With PBEsol+DMFT at 600 K, we obtain for Ca₂CrO₄ (Cmce) (double counting: following, kelvin: 600) a relative spectral weight of the magnetic ions at the poorer edge of that gap of 0.0 %. With DFT-r2SCAN, we obtain for SrAu₂ (P6/mmm) a magnetization M of 0.0 μB per atom. Calculations on Ti3BiN (Cmcm) with DFT-r2SCAN yield a formation enthalpy of -0.9 eV per atom. Calculations on cesium tetrachlorocobaltate (Cs₂CoCl₄) (Pnma) with r2SCAN+U+rVV10 yield a magnetization M of 0.0 μB per atom. Calculations on lutetium bismuthide (LuBi) (P6₃/mmc) with DFT-r2SCAN yield a ρ_calc of 10.45 g/cc, a cohesive energy E_c of 4.20 eV per atom and an electronic DOS g(E_F) of 0.118 per eV per atom. Calculations on Na₂ZnS₂ (Ibam) with DFT-HSE06 yield a calculated direct band gap of 3.49 eV, a ρ_calc of 2.74 g/cc and an energy above the lowest-energy combination of other phases of 8 meV/atom. Calculations on NaBaAgS₂ (I-4m2) with DFT-HSE06 yield an average volume per atom of 24 Å^3/atom. Calculations on LiLuO₂ (I4₁/amd) with DFT-r2SCAN yield a ρ_calc of 7.44 g/cc, an energy above the lowest-energy combination of other phases of 8 meV/atom and a cohesive energy E_c of 6.03 eV per atom. With DFT-r2SCAN, we obtain for Cs₃AcF₆ (R-3) a formation enthalpy of -3.5 eV per atom. With DFT-PBE, we obtain for CeTi₃N₅ (Cmcm) a formation enthalpy of -1.5 eV per atom. Calculations on spinel magnesium scandium selenide (Fd-3m) (gap: G0W0, wavelength: 480, thickness: 500) with r2SCAN+rVV10 yield a calculated Kane energy parameter of the lowest vertical band-to-band transition of 0.07 eV. Calculations on MnP-type IrSi (Pnma) with DFT-r2SCAN yield a shear modulus of elasticity of 95 GPa and a Young modulus of 250 GPa.